Computed values

Q: What does PET-OMat-S (machine-learned potential) give for InAl2N2As [P3m1] (remark: without LO-TO splitting)?
A: The highest zone-center phonon frequency is 691 cm⁻¹.

Q: What does PET-OMat-S (machine-learned potential) give for DyY [P-6m2] (remark: without LO-TO splitting)?
A: The highest zone-center phonon frequency is 125 cm⁻¹.

Q: What does DFT-PBEsol give for gamma-SnF2 [P41212] (-1% biaxial strain in the (001) plane) (remark: without LO-TO splitting)?
A: The highest zone-center phonon frequency is 415 cm⁻¹.

Task: estimate the GFN1-xTB (tight binding) result for SnSi3 [P-4m2] (remark: without LO-TO splitting).
Answer: highest zone-center phonon frequency 455 cm⁻¹

Task: estimate the PET-OMat-S+D3(BJ) (machine-learned potential) result for ordered AlSe0.5S0.5 [P-6m2] (-0.8% biaxial strain in the (0001) plane) (remark: without LO-TO splitting).
Answer: highest zone-center phonon frequency 481 cm⁻¹

Task: estimate the rVV10 result for GeIn3SbSe7 [P3m1] (remark: without LO-TO splitting).
Answer: highest zone-center phonon frequency 193 cm⁻¹

Task: estimate the PET-MAD-S 1.6 (machine-learned potential) result for B2AlP2As [P3m1] (-1.2% uniaxial strain along [0001]) (remark: without LO-TO splitting).
Answer: highest zone-center phonon frequency 765 cm⁻¹

Task: estimate the GFN1-xTB (tight binding) result for GeSi5 [Pmma] (at 1.5 GPa) (remark: without LO-TO splitting).
Answer: highest zone-center phonon frequency 455 cm⁻¹